First-principles data

Task: estimate the DD-PBE0 result for nitrogen substituting for oxygen in amorphous indium gallium zinc oxide (In:Ga:Zn = 3:1:2) (O site with original O–In bond lengths of 2.08, 2.16, 2.20 and 2.28 Å, EF at the CBM, referenced to ½N2 and ½O2) (remark: a learned potential made the glass; not checked against measurements, and a related check on crystals missed; one site in one model).
Answer: energy of formation for charge state +1 6.38 eV and energy of formation for charge state -1 3.45 eV

Q: What does rev-vdW-DF2 give for SiF3 adsorbed on Mo(321) precovered with 16.2 Si per nm² (1.11 nm² cell) (remark: this method missed its lab check on clean surfaces)?
A: The E_form (ref. HF(g), SiH4(g), H2(g)) is -4.22 eV and the weakening of adsorption relative to the clean surface (positive if weaker) is 1.11 eV.

Task: estimate the r²SCAN result for an O vacancy near the interface of SiO2 on Si(001) under 1.5% biaxial compression (2.7 Å into the amorphous SiO2 from interface 1, site bonded to 2 Si, EF at the VBM of Si, vs. O2 molecules) (remark: one site in one model; not checked against measurements).
Answer: formation energy for a defect charge of 0 5.51 eV

Task: estimate the DD-PBE0 result for an interstitial N2 molecule in amorphous InGaZnO4 of low density (5.24 g/cm³) (at a site beside a void where it rests at charge 0 as an N2 molecule, with N bonded to no metal, and N bonded to no metal, Fermi level at the conduction band minimum, against N2 gas) (remark: a learned potential made the glass; not checked against measurements; without dispersion; one site in one model).
Answer: energy of formation for charge state 0 0.06 eV

Q: What does r2SCAN+rVV10//rev-vdW-DF2 give for Si(CH3)2(N(C(CH3)(NCH3))(CH3)) in the adsorbed state on the (0001) face of Ru (remark: the same calculation in rev-vdW-DF2 missed its lab check)?
A: The formation energy w.r.t. CH4(g) + NH3(g) + SiH4(g) + H2(g) is 1.88 eV.

Q: What does r2SCAN+rVV10//rev-vdW-DF2 give for TiHCl3 on the γ-TiAl(110) surface terminated by Al (remark: the same calculation in rev-vdW-DF2 missed its lab check; the slab's lower magnetic state isn't used)?
A: The ΔEf (vs. Ti(s), HCl(g), H2(g)) is -6.40 eV.

Task: estimate the RPBE//rev-vdW-DF2 result for Hf(NH)Cl3 on Hf/N-terminated HfN(100) (remark: the same calculation in rev-vdW-DF2 missed its lab check).
Answer: formation energy ΔEf with respect to solid hafnium and gaseous HCl, NH3 and H2 -7.33 eV

Q: What does rev-vdW-DF2 give for AlClF on Al/Ir-terminated IrAl(110) (remark: this method missed its lab check)?
A: The formation energy ΔEf with respect to solid aluminum and gaseous HCl, HF and H2 is -4.40 eV.